Simulation summary

[DFT-r2SCAN] V2MoAl [P4/mmm]: colour CIELAB (L*) = 81, colour CIELAB (a*) = -2, colour CIELAB (b*) = -1, colour CIELAB (C*) = 2
[DFT-r2SCAN] Gd3Pt4 [R-3]: resistivity times mean free path along worst axis = 35.3 ×10⁻¹⁶ Ω m², spin polarisation of current = -6 %